First-principles data

Task: estimate the r²SCAN result for LaRh3Al2 [P6/mmm].
Answer: ΔE_f -0.96 eV/atom

Task: estimate the HSE06 result for Hf₂Zr₄Ga₃N₃ [No. 1].
Answer: ΔE_f -1.21 eV/atom

Task: estimate the revTPSS result for BaSr₂V₂O₈ [No. 160].
Answer: ΔE_f -2.82 eV/atom

Task: estimate the r2SCAN+D3(BJ) result for ordered Sc₁.₅Ga₀.₅YN₃ [No. 187].
Answer: ΔE_f -1.67 eV/atom

Q: What does PET-OMat-S (machine-learned potential) give for PdIr7Si4 [I-42m]?
A: The ΔE_f is -0.51 eV/atom.

When Gd2O3 (phase not stated) is measured, the formation enthalpy is -1816 kJ/mol (from heat of combustion of Gd metal, per Gd atom).
Task: estimate the SevenNet-0 (machine-learned potential) result for A-Gd₂O₃.
Answer: ΔE_f -3.47 eV/atom

Q: What does PBEsol give for ZrTiGe2 [P2/m]?
A: The ΔE_f is -0.61 eV/atom.

Q: What does PBEsol give for Cs3KAu2As2 [Pm]?
A: The ΔE_f is -0.48 eV/atom.

Q: What does r2SCAN+D3(BJ)+SOC give for Mg3Zn5S8 [P3m1] (remark: doubtful: it includes the strain energy of another functional's geometry)?
A: The ΔE_f is -1.27 eV/atom.

Q: What does LDA give for Zr₆InGa₂N₃ [No. 12] (remark: doubtful: it includes the strain energy of another functional's geometry)?
A: The ΔE_f is -1.44 eV/atom.

Task: estimate the r²SCAN result for Sc₅Co₄Fe [No. 123].
Answer: ΔE_f -0.25 eV/atom

Task: estimate the HSE06+D3(BJ) result for AlPS₃ [No. 12].
Answer: ΔE_f -0.69 eV/atom

Task: estimate the PBEsol result for Cs₃KRb₂Au₃F₃ [No. 8].
Answer: ΔE_f -1.36 eV/atom

Q: What does rMS-RPBEl give for Zr₃HfTi₂Ge₂Si [No. 38]?
A: The ΔE_f is -0.80 eV/atom.

Q: What does r2SCAN+D3(BJ)-ATM give for CsRbNa₂TiTe₄ [No. 3]?
A: The ΔE_f is -1.11 eV/atom.

Task: estimate the r²SCAN result for HfNbN2 [Pmm2].
Answer: ΔE_f -1.39 eV/atom

Task: estimate the MACE-MPA-0 (machine-learned potential) result for Zr₃Ru₃Ir₃AlIn₂ [No. 44].
Answer: ΔE_f -0.62 eV/atom

Q: What does HSE06 give for MgPbCdCuTe4 [P2/m]?
A: The ΔE_f is -0.37 eV/atom.

Task: estimate the vdW-DF3-opt2 result for Cs₄HCl₂Br [No. 10] (remark: doubtful: it includes the strain energy of another functional's geometry).
Answer: ΔE_f -1.64 eV/atom

Q: What does HSE06 give for ordered SnSi₁.₅Ge₀.₅C₂ [No. 156]?
A: The ΔE_f is 0.50 eV/atom.

Task: estimate the r2SCAN+D3(BJ)-ATM+SOC result for La₃GeS₂ [No. 164].
Answer: ΔE_f -2.01 eV/atom

Q: What does LDA give for TaRu₄Al₃ [No. 47]?
A: The ΔE_f is -0.64 eV/atom.

Q: What does MACE-MPA-0 (machine-learned potential) give for Ti3MoN2 [Imma]?
A: The ΔE_f is -1.14 eV/atom.

Q: What does OFR2 give for ordered TiMoGe₀.₅Si₀.₅ [No. 99] (remark: doubtful: it includes the strain energy of another functional's geometry)?
A: The ΔE_f is -0.45 eV/atom.